Computed values

We ran PBEsol on In3 Mg3 Y2 in #187 and found that its lattice parameter a is 5.137 Å, its lattice parameter c is 9.192 Å, its density ρ is 4.705 g/cm³ and its average nearest-neighbour interatomic distance is 2.996 Å.